DFT results

| crystal | functional | remark | result |
|---|---|---|---|
| P4/nmm CuMnAs(110) on P63mc AlN(0001)A | r²SCAN+rVV10 with HSE06 band edges | this method failed a lab check: a barrier's change between two metals on one substrate | E_c − E_F at the interface 2.07 eV; E_F − E_v at the interface 3.57 eV |
| rhombohedral B(112̄0) with a cubic FeCo(110) overlayer, fit 2 | r²SCAN+rVV10 with HSE06 band edges | this method failed a lab check: a barrier's change between two metals on one substrate | E_c − E_F at the interface 2.09 eV; E_F − E_v at the interface -0.0414 eV |
| Ga contact on BAs(110) | r²SCAN with HSE06 band edges | this method failed a lab check: a barrier's change between two contacts on one III–V crystal; this method failed a lab check: a barrier's change between two nitrides or other such compounds on Si or Ge | E_c − E_F at the interface 1.64 eV; E_F − E_v at the interface 0.122 eV |
| monolayer WSSe (S side down) on Ti(0001) | r²SCAN+rVV10 with HSE06 band edges | the sheet didn't stay whole; this method failed a lab check: a barrier's change between two contacts, against spectra | E_c − E_F at the interface 0.744 eV; E_F − E_v at the interface 1.19 eV |
| trigonal CdAs₂O₆(101̄0) with a hexagonal Nb₃Se₄(101̄0) overlayer | r²SCAN+rVV10 with HSE06 band edges | this method failed a lab check: a barrier's change between two metals on one substrate | E_c − E_F at the interface 0.186 eV; E_F − E_v at the interface 4.03 eV |
| monolayer PdSe2 on PdTe2 | r²SCAN+rVV10 with HSE06 band edges | this method failed a lab check: a barrier's change between two contacts, against spectra | E_c − E_F at the interface 1.00 eV; E_F − E_v at the interface 1.24 eV |
| Fm-3m Cu(111) on F-43m BAs(111)B | r²SCAN+rVV10 with HSE06 band edges | this method failed a lab check: a barrier's change between two metals on one substrate | E_c − E_F at the interface 1.64 eV; E_F − E_v at the interface 0.117 eV |
| cubic NaBr(100) with an orthorhombic Cu₃Sn(001) overlayer | r²SCAN+rVV10 with HSE06 band edges | this method failed a lab check: a barrier's change between two metals on one substrate | E_c − E_F at the interface 2.36 eV; E_F − E_v at the interface 2.98 eV |
| ZrN(100)/ML GeS | r²SCAN+rVV10 with HSE06 band edges | the sheet didn't stay whole; this method failed a lab check: a barrier's change between two contacts, against spectra | E_c − E_F at the interface 0.365 eV; E_F − E_v at the interface 2.03 eV |
| Ir(001) on SrF2(111) (fluorite structure) | r²SCAN+rVV10 with HSE06 band edges | - | E_c − E_F at the interface 4.26 eV |
| cubic BAs(110) with a hexagonal Cr₂AlC(0001) overlayer | r²SCAN+rVV10 with HSE06 band edges | this method failed a lab check: a barrier's change between two metals on one substrate | E_c − E_F at the interface 1.34 eV; E_F − E_v at the interface 0.410 eV |
| cubic BAs(110) with a hexagonal Ta₂AlC(0001) overlayer | r²SCAN+rVV10 with HSE06 band edges | this method failed a lab check: a barrier's change between two metals on one substrate | E_c − E_F at the interface 1.12 eV; E_F − E_v at the interface 0.632 eV |
| Fd-3m YPt2(110) on P2/c YTaO4(001) | r²SCAN+rVV10 with HSE06 band edges | this method failed a lab check: a barrier's change between two metals on one substrate | E_c − E_F at the interface 1.39 eV; E_F − E_v at the interface 4.24 eV |
| rhombohedral GaF₃(112̄0) with a hexagonal TaSi₂(101̄1) overlayer, fit 3 | r²SCAN+rVV10 with HSE06 band edges | this method failed a lab check: a barrier's change between two metals on one substrate | E_c − E_F at the interface 1.65 eV; E_F − E_v at the interface 6.11 eV |
| P4/nmm HfSiS(001) on Fd-3m MgAl2O4(100) | r²SCAN+rVV10 with HSE06 band edges | this method failed a lab check: a barrier's change between two metals on one substrate | E_c − E_F at the interface 1.66 eV; E_F − E_v at the interface 5.61 eV |
| CuPd(110) on top of LiTaO₃(101̄0) | r²SCAN+rVV10 with HSE06 band edges | - | E_c − E_F at the interface 1.88 eV |